gaseous C6H5Cl⁺, doublet, cation of: chlorobenzene
functional: ωB97X-D3(BJ)
Hirshfeld charge of the chlorine atom: 0.23 e
partial charge (Hirshfeld) of the C not bound to any H: 0.09 e
algebraically smallest Hirshfeld charge of an individual CH moiety: 0.12 e
most positive stockholder (Hirshfeld) charge on a single CH moiety: 0.20 e
Hirshfeld spin on Cl: 0.21
Hirshfeld ρ_spin(C not bonded to H): 0.24

tetragonal (P42/nmc) ZrO2 with Ti on 12.5% of the cation sites, clamped to the polar phase's (111) plane at 0% biaxial strain, in its own lowest orientation, one quasi-random Zr28Ti4O64 cell
functional: r²SCAN+rVV10
remark: the tetragonal cell is distorted, and is tetragonal only on average
density: 5.831 g/cm^3
effective infrared-active mode frequency: 215 cm^-1

amorphous SiO2 with 4.1 OH per nm², reaction O-[C3H9Si]* + HfCp2Me2 → O-Hf(C5H5)2Me* + [C3H9Si]Me (HfCp2Me2 = bis(cyclopentadienyl)dimethylhafnium) at a full inhibitor layer of (dimethylamino)trimethylsilane (bound by SiMe3(NMe2) + H* → SiC3H9* + C2H7N; 2.8 per nm²), 1.45 nm² cell, gas at 10 Pa
functional: transition-state theory on rev-vdW-DF2//r²SCAN+rVV10
remark: not checked against measurements; a higher saddle may lie on the way; from a constrained structure, not a true saddle; one patch of a glass that a learned potential made; the slab has a lower form; with estimated vibrations
log10 of the rate constant from the adsorbed state in s⁻¹ at 250 °C: -16.6

NiAl [No. 221], freestanding 0.61-nm-thick (110)-oriented thin film, 3 atomic layers, with 8.6 N atoms/nm² adsorbed in an ordered layer on the top face
functional: r²SCAN
remark: the adsorbed layer is unstable against desorbing as molecules
relaxed interlayer spacing d_1,2 (layers numbered from the top): 2.104 Å
relaxed interlayer spacing d_2,3 (layers numbered from the top): 2.018 Å

substrate-free ZrO2 film with a thickness of 4 cation layers, cut parallel to the (100) plane of the polar Pca21 crystal, polar axis c, bare
functional: HSE06 on r²SCAN+rVV10 geometries
remark: not checked against measurements; it may have no barrier to the lower form; only metastable; the k-mesh can miss a band edge
ionization energy (IE) on the side with the higher vacuum energy: 8.13 eV
IP (surface with the lower vacuum level): 7.75 eV
electron affinity of the surface with the higher vacuum level: 3.57 eV
electron affinity of the surface with the lower vacuum level: 3.18 eV
calculated band-gap energy (counting any surface states): 4.57 eV

non-crystalline In–Ga–Zn oxide with [In]:[Ga]:[Zn] = 1:3:6, Zn atom (bonded to 3 O; to 4 O without the defect; 1.77 Å from the defect) at an O vacancy (charge 0; the missing O was bonded to 2 In, 1 Ga and 1 Zn; nearest metals Zn at 1.8 Å, In at 1.8 Å, Ga at 2.3 Å, In at 2.6 Å and Zn at 3.3 Å)
functional: LAK on r²SCAN geometries
remark: such values missed their lab check; a learned potential made the glass; it may ionize in a larger cell
C_Q(⁶⁷Zn): 34.7 MHz

gaseous Mg(allyl), name: (allyl)magnesium
functional: ωB97M-V without VV10//ωB97X-D3(BJ)
molecular dipole moment: 0.77 D

c-BP, 300 K, relaxation-time approximation
functional: r²SCAN + Boltzmann transport (3- and 4-phonon and isotope scattering)
Λ_ph at 10% cumulative κ_ph: 80 nm
Λ_ph at 50% cumulative κ_ph: 600 nm
Λ_ph at 90% cumulative κ_ph: 8600 nm